Task: estimate the DFT (r2SCAN) result for R-phase Al₃₀Mg₂₃ (0001) (terminated by 3 Al over 6 Mg).
Answer: vacuum work function 3.71 eV

Task: estimate the DFT (r2SCAN) result for NaO₁₂P₃V₃ (110) (Ima2) (terminated by Na over 2 O, V, O and 2 P).
Answer: vacuum work function 3.73 eV

Q: What does DFT (r2SCAN) give for the (001) surface of Rh3Te4 (C2/m) (ending in Rh over Te)?
A: The vacuum work function is 4.25 eV.

Task: estimate the DFT (r2SCAN) result for the (010) surface of Y2Co3Si5 (Ibam) (ending in Si over YCo).
Answer: vacuum work function 3.90 eV